Calculated properties

[r²SCAN] IrPtGe4 [#141]: volume = 17.6 Å^3/atom
[r²SCAN] Cs2Cu3ScF12 [C2/m]: volume = 15.6 Å^3/atom
[r²SCAN+U] CaMnO3 [#139]: volume = 10.3 Å^3/atom
[r²SCAN] Y6Pd5Pt [#65]: volume = 21.4 Å^3/atom